Crystal; Symmetry; Case; Method; Remark; Result
conversion of H3PO4 and SiH(OH)2(OSiH3) to P(O)(OH)2(OSiH(OH)2) and SiH3(OH) in aqueous medium; -; 1 M undissociated species in pure water, implicit solvent only; r2SCAN-D4/SMD//B3LYP-D4; checked against only a few measurements; Gibbs free energy change for the reaction at 25 °C 12.4 kJ mol⁻¹
3C-SiC; -; Ge_C; DFT-r2SCAN; -; "nearest-neighbour Ge–Si distance, charge state +1 2.16 Å; off-center displacement of Ge (charge state +1) 0.05 Å; nearest-neighbour Ge–Si distance, charge state 0 2.17 Å; off-center displacement of Ge (charge state 0) 0.00 Å"
a-Si3N4 surface bearing 4.3 NH2 groups and 4.3 NH groups per nm²; -; "MoCl5 adsorbed on a full inhibitor layer of CF3C2H4SH (bound by CF3C2H4SH + NH2* → C3H4SF3* + NH3; 3.4 per nm²), 1.16 nm² supercell"; transition-state theory on rev-vdW-DF2//r2SCAN+rVV10; "not checked against measurements; one patch of a glass that a learned potential made; the slab has a lower form; with estimated vibrations"; common logarithm of k_des in s⁻¹ for the molecularly adsorbed species leaving intact at 250 °C 12.9
amorphous InGaZnO4 quenched at 270 K/ps; -; "O atom (bonded to 1 In, 2 Ga and 1 Zn; 3.73 Å from the defect) at interstitial H (charge +1; as a hydroxyl; nearest metals Ga at 2.3 Å, Zn at 2.5 Å, Zn at 2.6 Å, Ga at 2.6 Å and Zn at 2.8 Å)"; HSE06 on r2SCAN geometries; "such values missed their lab check; a learned potential made the glass; includes a lasting rearrangement of the glass"; C_Q (e²qQ/h) of ¹⁷O 3.83 MHz
amorphous 1:3:2 indium-gallium-zinc oxide; -; O atom (bonded to 2 Ga and 1 Zn at 1.79 to 2.08 Å), pristine structure from quench run 1; r2SCAN with semicore states; "such values missed their lab check; a learned potential made the glass"; C_Q (e²qQ/h) of ¹⁷O 4.79 MHz
half-monolayer (2×1) phase of O in triply coordinated sites on Mo(110); -; Cl atom (bonded to 3 Mo of the surface) of reacted BCl3 (split into BCl2 (on Mo and O) and Cl (on Mo)), adsorbed at an areal density of 0.89/nm²; r2SCAN ΔSCF on r2SCAN+rVV10 geometries; "not checked against measurements; other products may be lower"; "Cl 2p3/2 core-level shift (CLS) from Cl bound to B in gas-phase BCl3 after conversion to the vacuum scale by adding the adsorbate-free surface's work function -2.86 eV; Cl 2p3/2 initial-state shift vs. B-bound Cl in BCl3(g), adsorbate-free surface work function added 0.50 eV; final-state effect on the Cl 2p3/2 core-electron binding energy shift from Cl bonded to B in gaseous BCl3, with energy scales aligned by adding the adsorbate-free surface's work function -3.36 eV"
atomic iodine on the silicon-terminated (112) face of tetragonal MoSi2 precovered with molybdenum at 19.4 atoms/nm²; -; surface cell area 1.24 nm²; optB88-vdW//rev-vdW-DF2; "the same calculation in rev-vdW-DF2 missed its lab check on clean surfaces; the surface itself rearranges; the layer rearranges into a lower form than its reference"; "adsorbate binding energy (negative = attractive) -4.26 eV; change in adsorbate binding energy from the clean surface (positive = weakened, negative = strengthened) -1.53 eV"
bare Ru(0001); -; "reaction MoO2Cl2 → MoO2Cl* + Cl* at a full inhibitor layer of acetic acid (bound by AcOH → C2H3O2* + ½ H2; 7.6 per nm²), less one molecule per cell,, 1.57 nm² cell, gas at 10 Pa"; transition-state theory on r2SCAN+rVV10; "not checked against measurements; from a constrained structure, not a true saddle; the adsorbed precursor is ionized, so this holds only at about one per cell; the product can fall back, so it assumes a further step that takes 1 s; the top may be a constrained point on the way into the layer; with estimated vibrations"; "log10 of the net turnover frequency in s⁻¹ at 250 °C, neglecting competing reactions -5.7; log10 of the net turnover frequency in s⁻¹ at 400 °C, neglecting competing reactions -7.5; log10 of the net turnover frequency in s⁻¹ at 550 °C, neglecting competing reactions -8.5"
electron-impact fragmentation of RuHCl gas into the cation RuH⁺ and the atomic anion Cl⁻; -; -; CCSD(T)//ωB97X-D3(BJ); "not checked against measurements; a ground state's spin is unsure"; thermodynamic threshold (T = 0 K) 8.17 eV
alpha-Al2O3; -; C_Al-N_O pair, charge -1, spin 1/2, about C1 symmetry, nucleus: Al with 5 O at 1.87 to 1.99 Å and 1 N at 2.01 Å, 2.87 Å from the atom with the most spin; r2SCAN on HSE06 geometries; "this charge is never the stable one; the isotropic part lacks core polarization"; "isotropic hyperfine parameter a for ²⁷Al 38.4 MHz; axial part b of the aluminum-27 hyperfine interaction (A∥ = A_iso + 2b) 2.91 MHz"
hafnium interstitial near the interface between monoclinic HfO2(001) and amorphous SiO2; -; 1.1 Å into the amorphous SiO2 from interface 2, bonded to 5 O at charge +4, bonded to 6 O at charge -2, Fermi level at the VBM of monoclinic HfO2, against hcp Hf; DFT-r2SCAN; "one site in one model; includes a wider rearrangement of the stack; the defect moves or rebonds away from this site; not checked against measurements"; "ΔEf, charge state +3 -8.92 eV; ΔEf, charge state +2 -7.15 eV; ΔEf, charge state +1 -3.43 eV; ΔEf, charge state 0 -0.48 eV; ΔEf, charge state -1 4.44 eV; ΔEf, charge state -2 9.14 eV"
gas-phase ion-pair formation e⁻ + n-C3F7OCH3 → C2F5⁻ + CH3OCF2⁺ + e⁻; -; parent molecule: heptafluoropropyl methyl ether; PBE0-D3(BJ)//ωB97X-D3(BJ); not checked against measurements; thermodynamic threshold (T = 0 K) 9.27 eV
Y5Ni2Bi; I4/mcm; r2SCAN structure; r2SCAN + Boltzmann transport with a constant relaxation time; this method missed its lab check on Hall coefficients for a constant mean free path; "ordinary low-field Hall coefficient RH for B ∥ a at 295 K (negative for electrons) 9.26 ×10⁻¹⁰ m³/C; low-field ordinary Hall coefficient RH at 295 K for B ∥ c -7.36 ×10⁻¹⁰ m³/C; low-field ordinary Hall constant at 295 K, averaged over field directions (positive if hole-like) 3.72 ×10⁻¹⁰ m³/C"
(Mo_WV_S) pair in suspended monolayer 2H-WS2; -; -; DFT-HSE06; "a lower bound, as the guest's own compounds aren't counted; not checked against measurements"; "neutral dopant formation energy in W-rich conditions with bcc Mo as the dopant reference 1.48 eV; neutral dopant formation energy in S-rich conditions with bcc Mo as the dopant reference 0.11 eV"
AbC/AcB structure of antiparallel (AP) bilayer SnS2; -; biaxially strained by -2%, stacking written from the bottom layer up, anion sites capitalized; optB86b-vdW; not checked against measurements; "valence band maximum with respect to the top-surface vacuum level -6.687 eV; conduction band minimum relative to the top vacuum level -5.379 eV"
zincblende AlSb; -; Cu_Al, 1×10²⁰ cm⁻³ of defects in the -2 charge state, neglecting phonon-carrier scattering; r2SCAN + T-matrix and Boltzmann transport; "this method missed its lab check on dopants that give free carriers; the defect's scattering is probably a little low"; "lattice thermal conductivity at 300 K with a boundary scattering length of 20 nm 4.83 W m-1 K-1; lattice thermal conductivity at 300 K with a boundary scattering length of 100 nm 11.2 W m-1 K-1; lattice thermal conductivity at 300 K with a boundary scattering length of 1000 nm 23.1 W m-1 K-1"
adsorbed CO2 on Rh(111) with preadsorbed CO at 6.0 per nm²; -; surface cell area 1.01 nm²; rev-vdW-DF2; -; longest O-C bond length in the adsorbate 1.18 Å
amorphous 2:1:1 indium-gallium-zinc oxide; -; "Ga atom (neighbours O at 1.84, 1.85 and 1.91 Å; H at 1.62 Å; nearest metal Zn at 2.69 Å; 1.62 Å from the defect) at an O vacancy holding one H (charge +1; as H on metal; the missing O was bonded to 2 Ga and 1 Zn; nearest metals Ga at 1.8 Å, Zn at 1.9 Å, Ga at 2.6 Å, Ga at 2.7 Å and Ga at 3.7 Å)"; LAK ΔSCF on r2SCAN geometries; "not checked against measurements; a learned potential made the glass; without the cell's charged background, about 0.2 eV higher per unit of positive charge"; EB(Ga 2p) − ⟨EB(Ga 2p, defect-free film)⟩ 0.19 eV
hydroxylated monoclinic ZrO2(-111), with 4.5 bridging OH per nm²; -; "reaction Ru(tmm)(CO)3 → Ru(tmm)(CO)2* + CO (Ru(tmm)(CO)3 = tricarbonyl(trimethylenemethane)ruthenium) at a full inhibitor layer of aniline (bound by aniline + OH* → C6H6N* + H2O; 2.3 per nm²), less one molecule per cell,, 1.33 nm² cell, gas at 10 Pa"; transition-state theory on r2SCAN+rVV10; "not checked against measurements; an unconfirmed saddle; with estimated vibrations"; "log10 of the net turnover frequency in s⁻¹ at 150 °C, neglecting competing reactions -11.1; log10 of the net turnover frequency in s⁻¹ at 250 °C, neglecting competing reactions -8.9; log10 of the net turnover frequency in s⁻¹ at 350 °C, neglecting competing reactions -7.5"
the aqueous cleavage of the Si-N bond of Si(NHSiH3)2(NH2)-NHSiH3 (a cluster model of silicon nitride) by HF with H3O⁺; -; 3 further explicit waters, etchant at 1 mol/L, its parts already together, associative path; ωB97M-V/SMD//B3LYP-D4; "this method missed its lab check; probably overstates the barrier, as another protonated group would leave first; ωB97M-V's Si-N barriers are far below those from measured etch rates"; "in vacuo electronic energy contribution to the free energy of activation at 25 °C 9.3 kJ mol⁻¹; implicit solvation term in ΔG‡ (25 °C) 31.3 kJ mol⁻¹; ZPE part of the Gibbs barrier (25 °C) -7.0 kJ mol⁻¹; thermal enthalpy part of the Gibbs energy barrier at 25 °C 1.4 kJ mol⁻¹; −TΔS contribution to ΔG‡ at 25 °C -4.1 kJ mol⁻¹"
a 4-layer stack of WSe2 in AbA BcB CaC AbA stacking; -; sites lettered from the bottom, anions in capitals, in an applied vertical field D/ε0, positive upward, atoms held fixed, steps are vacuum above minus below, without the applied field's own drop; r2SCAN+rVV10; not checked against measurements; "ΔV at D/ε0 = -2 V/nm -4607.8 mV; ΔV at D/ε0 = -1 V/nm -2363.2 mV; ΔV at D/ε0 = -0.4 V/nm -1031.5 mV; ΔV at D/ε0 = 0 V/nm -143.6 mV; ΔV at D/ε0 = 0.4 V/nm 744.2 mV; ΔV at D/ε0 = 1 V/nm 2075.8 mV"
vacant O site with NH introduced, near the interface of amorphous Al2O3 on amorphous InGaZnO4; -; z = 0.2 Å into amorphous InGaZnO4, with z = 0 at interface 1; DFT-HSE06; "one site in one model; not checked against measurements"; "E_bind (>0 = bound) relative to free NH•, charge +1 before and after 3.27 eV; E_bind (>0 = bound) relative to free NH•, charge 0 before and after 4.41 eV"
gas-phase reaction Pt(CO)3(PMe3) → Pt(CO)2(PMe3) + CO; -; -; a collision-limit estimate on PBE0-D3(BJ); not checked against measurements; "log₁₀ of the upper-bound high-pressure-limit rate coefficient in s⁻¹ at 200 °C 9.9; log₁₀ of the upper-bound high-pressure-limit rate coefficient in s⁻¹ at 300 °C 11.5; log₁₀ of the upper-bound high-pressure-limit rate coefficient in s⁻¹ at 400 °C 12.5"
gas-phase reaction BMe2(NHiPr) → BMe2 + NHiPr; -; -; ωB97M-V//PBE0-D3(BJ); not checked against measurements; "BDE at 298 K 552.7 kJ mol⁻¹; Gibbs energy change on reaction at 298 K and 1 bar 492 kJ mol⁻¹; Gibbs energy change on reaction at 500 K and 1 bar 449 kJ mol⁻¹; Gibbs energy change on reaction at 700 K and 1 bar 406 kJ mol⁻¹"